The neutral point defect V_Ga in BaPd3Ga4 (space group P4/mmm) (32-atom cell) was studied in r²SCAN+SOC, where its density of electronic states g(E) within roughly 0.4 eV on either side of the Fermi level equals 0.425 states/eV per atom. Within PBEsol, Li4BaAs2 (space group R-3m) is found to have a compression modulus of 38 GPa. Mo2CSi (space group P-6m2) was studied in HISS, where its density of electronic states g(E) within roughly 0.2 eV on either side of the Fermi level equals 0.264 states/eV per atom and its average Fermi velocity equals 5.764 10⁵ m/s. The point defect Zr_Cd in chalcopyrite cadmium silicon arsenide (1 in 8) was studied in r²SCAN+D3(BJ)-ATM, where its substitution energy equals 0.60 eV. Within r2SCAN, Hf2TaPt9 (space group P4/mmm) is found to have a density of electronic states g(E) within roughly 0.4 eV on either side of the Fermi level of 0.582 states/eV per atom. Within r²SCAN+rVV10, a neutral Si vacancy in Co6BSi2 (space group P-62m) (27-atom cell) is found to have a density of electronic states g(E) within roughly 0.4 eV on either side of the Fermi level of 0.745 states/eV per atom, a spin polarization P close to the Fermi level of -59.24 %, a M_tot per cell of 23.43 μB and a largest atomic spin magnetic moment of 1.582 μB. Within PBEsol, CaPd2PAs (space group I4mm) is found to have a stiffness matrix element C33 of 177.8 GPa, a stiffness matrix element C44 of 45.43 GPa, a VRH Poisson's ratio of 0.340, a polycrystalline P-wave velocity of 4.914 km s⁻¹, a transverse acoustic velocity v_T in polycrystalline form of 2.417 km s⁻¹ and a Θ_D (elastic) of 312.1 K. Within HISS, the Ca2CrN3 (100) surface (space group P-1) (9.4 Å film) is found to have a theoretical direct band gap of 2.625 eV. Within PBEsol, CaMg2P2O8 (space group P-3) is found to have a softest optical mode frequency at q = 0 (negative if unstable) of 80.12 1/cm. CaAlF6 (space group Fm-3m) was studied in SevenNet-0 (machine-learned potential) (remark: without LO-TO splitting), where its highest phonon wavenumber at q = 0 (without LO–TO splitting) equals 531 1/cm. Within PBEsol, V2RhC (space group R3m) is found to have a ΔE_f of -0.52 eV per atom. Within HSEsol+SOC, the (001) surface of LaAsP (space group P21/c) (10.1 Å film) is found to have a CBM depth below vacuum of 3.15 eV. Within vdW-DF2, Ge substituting for Ti in cubic TiS2 (space group Fd-3m) (1 in 16) is found to have a theoretical HOMO-LUMO energy gap ΔE_HL of 0.000 eV. MgIn3Sn2 (space group Cmmm) was studied in r²SCAN+SOC, where its density of electronic states g(E) within roughly 0.2 eV on either side of the Fermi level equals 0.424 states/eV per atom. The point defect Bi_Sb in MgPd2Sb (space group Fm-3m) (1 in 8) was studied in SevenNet-0 (machine-learned potential), where its substitution energy equals 0.52 eV. Within HSE06, HfIrCoAl (space group I-4m2) is found to have a total magnetic moment per atom of 0.25 μB/atom.